WRe₄OsC₃ (space group #36) by HSE06 → computed band gap 0.00 eV
beryllium silicate (space group #122) by r2SCAN → shear modulus 128 GPa, Young's modulus 317 GPa; vs measured: Be2SiO4 (phenacite, R-3): shear modulus 98.9 GPa (single crystal, 298 K, isotropic average)
Cu₂CoSbO₅ (space group #2) by r2SCAN+U+rVV10 → formation energy -1.13 eV per atom
ZrSi₂S₆ (space group #15) by r2SCAN+rVV10 → computed least direct gap 1.28 eV
CuIn₂WO₄ (space group #146) by r2SCAN → computed band gap 0.00 eV
Mn5O8 (space group P4332) by r2SCAN+U → shear modulus 43 GPa, Young's modulus 116 GPa
Mn₃IrCu₂ (space group #12) by r2SCAN → magnetic moment 0.00 μB per atom
PdGeSb2S6 (space group C2/m) by r2SCAN+rVV10 → density 4.34 g/cm³, energy above competing phases 31 meV/atom, cohesive energy 3.60 eV/atom
CuSc₂O₃(TeO₃) (space group #61) by r2SCAN+rVV10 → volume 12.3 Å³ per atom
niobium monofluoride (space group #12) by r2SCAN → density 5.46 g/cm³, energy above competing phases 72 meV/atom, cohesive energy 5.70 eV/atom, states at Fermi level 0.43 per eV per atom
Si2O3NH (space group P21) by r2SCAN+rVV10 → volume 11.5 Å³ per atom
YPtCrO₅ (space group #31) by r2SCAN+U → density 7.84 g/cm³, energy above competing phases 61 meV/atom
BaBi₂SnS₆ (space group #15) by r2SCAN → magnetic moment 0.00 μB per atom
Zr₂VFe₃ (space group #194), double counting: fixed, bands: r2scan, kelvin: 600 by r2SCAN+DMFT at 600 K with a fixed double counting, paramagnetic → paramagnet's gap by DMFT 0.0 eV, mass enhancement by DMFT 1.37, electronic heat capacity coefficient γ by DMFT, per formula unit 22.5 mJ/(mol K²), paramagnet's largest lasting local moment along one axis by DMFT 0.36 μB, largest instantaneous local moment along one axis by DMFT 1.82 μB
HgZn₂O₃ (space group #9) by r2SCAN+rVV10 → magnetic moment 0.00 μB per atom
Mn5AgAs2 (space group Amm2) by r2SCAN+rVV10 → density 7.03 g/cm³, energy above competing phases 89 meV/atom, cohesive energy 3.53 eV/atom, states at Fermi level 0.41 per eV per atom
SnNbO₃F (space group #9) by G0W0 with the Bethe-Salpeter equation (from r2SCAN) → computed optical gap by G0W0 and the Bethe-Salpeter equation 3.67 eV, energy of the lowest direct exciton by G0W0 and the Bethe-Salpeter equation 3.68 eV, computed binding energy of the exciton that the optical gap counts 0.44 eV
ZrGe₇ (space group #51) by r2SCAN (remark: the magnetic order is undecided) → largest atomic moment 0.20 μB, magnetisation 0.00 T, size of the spin polarisation at Fermi level 0.00 %, lead of parallel spins over the best other order 0.0 meV per magnetic atom
CuInAsO₅ (space group #55) by r2SCAN+rVV10 → computed band gap 1.26 eV
Ca4NiO5 (space group P4/nmm) by r2SCAN+U → density 3.84 g/cm³, energy above competing phases 54 meV/atom
AuSbO (space group #74) by r2SCAN+rVV10 → formation energy -0.52 eV per atom
Ba₃BiAs (space group #63) by r2SCAN+rVV10 → density 5.31 g/cm³, energy above competing phases 41 meV/atom, cohesive energy 3.69 eV/atom
Mg₃OsO₆ (space group #206) by r2SCAN → density 5.60 g/cm³, cohesive energy 5.23 eV/atom, states at Fermi level 0.228 per eV per atom
Zr6AlGe (space group P-4) by r2SCAN (remark: the magnetic order is undecided) → largest atomic moment 0.13 μB, magnetisation 0.04 T, size of the spin polarisation at Fermi level 8 %, lead of parallel spins over the best other order 2 meV per magnetic atom